crystal  case  theory  remark  lowest unoccupied level of the slab (after the step, with any gaseous product gone, relative to vacuum) [eV]
SiO2(101) (α-cristobalite, 4.9 single silanols/nm²)  reaction Mg-O-H* + GaMe3 → Mg-O-GaMe2* + CH4 (next cycle's ligand exchange; following O-H* + MgCp2 → O-Mg(C5H5)* + CpH and then O-Mg(C5H5)* + H2O → O-Mg(OH)* + CpH; the grafted Mg is bonded to two O and one OH of the surface), 1.63 nm² supercell  HSE06-D3(BJ)//r2SCAN+rVV10  the starting surface has a lower form  -1.40